First-principles data

(010)-oriented triclinic K2U3O20I4 surface [P-1], outermost layer O, subsurface O and K, from the bulk band edges by DFT-r2SCAN -> IP 7.49 eV
tetragonal In3AgP2Se2 [P-4m2], phosphorus on the selenium site by r2SCAN+rVV10 with HSE06 band edges -> (+/0) level relative to the valence band maximum 0.03 eV, (+/0) level's depth below the conduction band minimum 0.91 eV, (0/-) level relative to the valence band maximum 0.46 eV, (0/-) level's depth below the conduction band minimum 0.48 eV
Ba3SiS5 [Pnma], Ba migration by the vacancy mechanism, charge: 2, path: the easiest by r2SCAN+rVV10 on a learned potential's paths -> E_mig 1.22 eV
(110)-oriented cubic intermetallic PrTi2Al20 surface [Fd-3m], outermost layer 1.5 Al (out of 5 Al), subsurface half a plane of TiAl, 2 Al, 3.5 Al (out of 5 Al) and PrTiAl5 by DFT-r2SCAN -> perpendicular relaxation of the outermost aluminum atoms away from the slab's central plane -0.19 Å
PdN2Se [Cmcm], (010) surface, ending in 2 N over Se by r2SCAN+rVV10 -> E_surf 0.06 J/m²
tetragonal holmium rhodium germanide (HoRh2Ge2) [I4/mmm], (103) facet, outermost layer Rh, subsurface Ge by DFT-r2SCAN -> azimuthally averaged tensile surface stress 0.0 N/m
tetragonal magnesium cadmium zinc sulfide (Mg2CdZnS4) [I-42m], magnesium on the zinc site, growth conditions giving the lowest defect formation energy by r2SCAN with HSE06 band edges -> defect formation energy at mid-gap 0.00 eV
(101)-oriented scheelite-type silver pertechnetate surface, outermost layer Ag, subsurface O, from the bulk band edges by DFT-HSE06 -> E_vac − E_CBM 4.80 eV
cubic ordered Ga0.875Al0.125As [F-43m], aluminum vacancy diffusion, ion charge: 3, path: the easiest by r2SCAN on a learned potential's paths -> migration energy for hops restricted to the diffusing species' own sites 5.02 eV
orthorhombic ScVO4 (scandium orthovanadate) [Cmcm], (112) facet, outermost layer O, subsurface O, O and VO by DFT-r2SCAN -> E_surf 0.72 J/m²
orthorhombic silicon(IV) selenide, bromine on the selenium site by DD-RSH-CAM -> PL FWHM (300 K, hole capture, initial charge 0) 0.58 eV
hexagonal PtO2 (platinic oxide) [P63mc] by DFT-HSE06 -> calculated Eg (monolayer) 3.47 eV
NdP [Fm-3m], (100) surface, ending in NdP over NdP by DFT-r2SCAN -> work function φ 3.86 eV
(101)-oriented orthorhombic intermetallic Ca3Au3In surface [Pnma], outermost layer Ca, subsurface Ca and In by DFT-r2SCAN -> work function φ 3.00 eV
(012)-oriented monoclinic C8H4ClN2OTl surface [P21/c], outermost layer H, subsurface 2 H (out of TlH2), Tl (out of TlH2) and C by r2SCAN+rVV10 -> E_surf 0.20 J/m²
tetragonal silver gallium aluminum sulfide (Ag2GaAlS4) [I-4], vacancy on the sulfur sublattice by r2SCAN with HSE06 band edges -> ZPL energy for hole capture by the -1 charge state 2.16 eV, reorganisation energy λ for hole capture by a centre of charge -1 0.35 eV, average phonon energy for hole capture in charge state -1 30 meV, lower limit on the Huang–Rhys factor for hole capture by a center of charge -1 11.4, classical NMP hole-capture barrier (initial charge state -1) 2.36 eV, photoluminescence peak energy for radiative recombination of a valence-band hole with the defect in charge state -1 1.81 eV
BiBO3 [P21/c], Eu on Bi's site by r2SCAN with HSE06 band edges -> (0/-) level relative to the valence band maximum 2.46 eV, (0/-) level's depth below the conduction band minimum 1.97 eV, (-/2-) level relative to the valence band maximum 3.94 eV, (-/2-) level's depth below the conduction band minimum 0.49 eV
cubic TiSiO4 (titanium orthosilicate) [F-43m], oxygen self-interstitial, growth conditions giving the lowest defect formation energy by r2SCAN with HSE06 band edges -> defect formation energy at mid-gap 2.55 eV
wurtzite-derived beryllium silicon nitride, hydrogen interstitial, growth conditions giving the lowest defect formation energy by r2SCAN with HSE06 band edges -> defect formation energy at mid-gap 2.45 eV
hexagonal CuDy3GeSe7 [P63], vacancy on the copper sublattice by r2SCAN with HSE06 band edges (remark: further charges may be stable; 4f levels left out) -> (0/-) level relative to the valence band maximum 0.23 eV, (0/-) level's depth below the conduction band minimum 1.81 eV
orthorhombic calcium indium arsenide (Ca3In2As4) [Pnnm], indium on the calcium site, 2a site at x = 0, y = 0, z = 0, growth conditions giving the lowest defect formation energy by r2SCAN+rVV10 with HSE06 band edges -> ΔEf(q = +1) with the Fermi energy at the VBM 0.66 eV, ΔEf(q = -1) with the Fermi energy at the VBM 1.94 eV
double perovskite PtMgLa2O6 by DFT-r2SCAN -> calculated smallest direct gap 2.60 eV, bandgap calculated with spin–orbit coupling (SOC) 2.51 eV
HgCdTe2 [P-4m2], Te vacancy, in the growth that favours it most by r2SCAN+rVV10 with HSE06 band edges (remark: further charges may be stable) -> ΔEf(q = +2) with the Fermi energy at the VBM 0.72 eV, ΔEf(q = 0) with the Fermi energy at the VBM 1.40 eV
Cu2CdGeTeS3 [Cm], interstitial H by r2SCAN with HSE06 band edges -> ZPL energy for hole capture by the 0 charge state 0.86 eV, reorganisation energy λ for hole capture by a centre of charge 0 0.43 eV, photoluminescence peak energy for radiative recombination of a valence-band hole with the defect in charge state 0 0.43 eV, PL FWHM (300 K, hole capture, initial charge 0) 0.36 eV
2-manganese tetraphosphide [P-1] by r2SCAN with HSE06 band edges -> p-type pinning energy E_pin(p) − E_VBM -0.86 eV, n-type pinning energy below the conduction band minimum -0.42 eV
(101)-oriented tetragonal intermetallic ScZn12 surface [I4/mmm], outermost layer Zn, subsurface 4 Zn and, on the other side, outermost layer Zn, subsurface ScZn4 by DFT-r2SCAN -> γ_avg 1.06 J/m², mean surface stress (fxx + fyy)/2 (tension positive) 0.9 N/m
stannite CZGeS [I-42m], antimony on the germanium site, growth conditions giving the lowest defect formation energy by r2SCAN with HSE06 band edges -> defect formation energy at mid-gap 1.50 eV
(100)-oriented orthorhombic strontium dihydride surface, outermost layer H, subsurface H and Sr, from the bulk band edges by DFT-HSE06 -> IP 5.82 eV
defect chalcopyrite Al2HgSe4, nitrogen on the selenium site by r2SCAN with HSE06 band edges (remark: further charges may be stable) -> (0/-) level relative to the valence band maximum 0.90 eV, (0/-) level's depth below the conduction band minimum 1.51 eV
hafnon (hafnium(IV) silicate), hydrogen interstitial adjacent to lanthanum on the hafnium site by DFT-HSE06 -> μ_spin(q = +2) 2 μ_B, μ_spin(q = +1) 1 μ_B, μ_spin(q = 0) 0 μ_B, μ_spin(q = -2) 0 μ_B
Sr2Bi2O7 [Imma], Bi vacancy, site 4d at 0.25 0.25 0.75 by r2SCAN with HSE06 band edges (remark: further charges may be stable) -> (3+/2+) level relative to the valence band maximum 1.49 eV, (3+/2+) level's depth below the conduction band minimum 0.18 eV
Bi6RuO12 [P-1], (10-1) surface, ending in Bi over O and BiO by DFT-r2SCAN -> azimuthally averaged tensile surface stress 0.0 N/m